DFT results

## CoRu2Sb (Fm-3m, cubic), ε_biax = +3% in the (111) plane
SevenNet-l3i5 (machine-learned potential) results
total energy per atom referenced to zero strain: 19.86 meV per atom
direction-averaged in-plane stress σip (positive for tension): 7.083 GPa

## Cs2UO2Cl4 (C2/m, monoclinic), ε_biax = +0.75% in the (001) plane
DFT (PBEsol) results
remark: doubtful
direction-averaged hole mass mh (harmonic mean): 8.310 m₀

## Co2Al (P63/mmc)
EAM (force field) results
bulk modulus B0: 145 GPa

## CaZnAs (C2/m, monoclinic)
PBEsol+D3 results
atomic volume: 21.4 Å^3/atom